{"formula": "bimolecular gas-phase exchange B(CH₃)₃ + SiCl(CH₃)₃ → BCl(CH₃)₂ + Si(CH₃)₄", "xc": "ωB97X-D3(BJ)", "activation entropy at 298 K and 1 bar relative to the separated reactants on the singlet surface [J/(mol K)]": -193.8, "zero-point energy of the singlet transition state relative to the separated reactants [kJ mol⁻¹]": 8.6}